{"formula": "ordered YIn0.5Al0.5N2", "sg": "Pm, no. 6", "case": "neutral V_Y (site 1 of 2), 32-atom cell, from the pure elements", "xc": "DFT-PBEsol", "defect formation energy [eV]": 9.79}
{"formula": "Na2Ba2UO2S4", "sg": "P-1", "case": "neutral Ba vacancy, 44-atom cell, from the pure elements", "xc": "DFT-HSE06", "remark": "doubtful: it includes the strain energy of another functional's geometry", "defect formation energy [eV]": 6.23}
{"formula": "ordered Cd0.6Zn0.4Se0.8Te0.2", "sg": "Imm2, no. 44", "case": "neutral V_Se (next to 3 Cd and 1 Zn), 30-atom cell, from the pure elements", "xc": "DFT-HSE06", "remark": "doubtful: it includes the strain energy of another functional's geometry", "defect formation energy [eV]": 2.88}
{"formula": "InAl7As8", "sg": "Pmm2", "case": "neutral As vacancy (site 2 of 6), 32-atom cell, from the pure elements", "xc": "DFT-r2SCAN", "defect formation energy [eV]": 4.75}
{"formula": "AuSbTe2", "sg": "Cmmm", "case": "neutral Au interstitial, 32-atom cell, from the pure elements", "xc": "AM05", "remark": "doubtful: it includes the strain energy of another functional's geometry", "defect formation energy [eV]": 0.82}
{"formula": "CoNi2", "sg": "Immm, no. 71", "case": "neutral Ni_Co, 27-atom cell, Ni-rich", "xc": "DFT-r2SCAN", "defect formation energy [eV]": 0.01}
{"formula": "LaZnSi", "sg": "I4_1md, no. 109", "case": "neutral V_Si, 30-atom cell, from the pure elements", "xc": "r2SCAN+D3(BJ)", "defect formation energy [eV]": 2.47}
{"formula": "Nb2CrIr9", "sg": "P4/mmm, no. 123", "case": "neutral V_Nb, 48-atom cell, from the pure elements", "xc": "SevenNet-l3i5 (machine-learned potential)", "defect formation energy [eV]": 3.25}
{"formula": "PdAuAg6", "sg": "P-6m2", "case": "neutral Ag interstitial, 24-atom cell, from the pure elements", "xc": "rMS-RPBEl", "remark": "doubtful: it includes the strain energy of another functional's geometry", "defect formation energy [eV]": 2.90}
{"formula": "LaAl2Si2", "sg": "P-3m1", "case": "neutral Al-on-Si antisite, 45-atom cell, from the pure elements", "xc": "DFT-HSE06", "remark": "doubtful: it includes the strain energy of another functional's geometry", "defect formation energy [eV]": 0.79}
{"formula": "Mg4As3", "sg": "I-43d", "case": "neutral As vacancy, 56-atom cell, Mg-rich", "xc": "DFT-HSE06", "remark": "doubtful: it includes the strain energy of another functional's geometry", "defect formation energy [eV]": -2.12}
{"formula": "Sr2Pt3PdAl4", "sg": "P-4m2, no. 115", "case": "neutral V_Pt (4-fold site), 30-atom cell, from the pure elements", "xc": "MACE-MPA-0 (machine-learned potential)", "defect formation energy [eV]": 2.48}